First-principles data

Crystal  System  Functional  Cell angle beta [°]  Cell volume normalised by the number of cation sites [Å3]
monoclinic HfO2 (P21/c) with compensating vacancies on 3.12% of the O sites and 12.5 cat.% La successively filling adjacent cation planes perpendicular to the b axis of the polar phase  no applied stress or strain, modeled with a Hf28La4O62 cell  r²SCAN+rVV10  97.4  35.50
monoclinic (P21/c) Hf0.5Zr0.5O2 with Y on 3.12% of the cation sites and P on 3.12% of the cation sites  stress-free, one quasi-random Hf15Zr15YPO64 cell  r²SCAN+rVV10  98.7  34.95
monoclinic (P21/c) ZrO2 with Sr on 3.12% of the cation sites and Nb on 6.25% of the cation sites  stress-free, one quasi-random Zr29Nb2SrO64 cell  r²SCAN+rVV10  99.0  35.07
Hf0.25Zr0.75O2:Si (3.12 cat%) in the monoclinic P21/c phase  zero stress, one Zr24Hf7SiO64 special quasirandom structure (SQS)  r²SCAN+rVV10  99.7  34.96
Ba-W co-doped m-HfO2 (P21/c), 6.25 cat% Ba and 6.25 cat% W  zero stress, one Hf28Ba2W2O64 special quasirandom structure (SQS)  r²SCAN+rVV10  97.5  35.68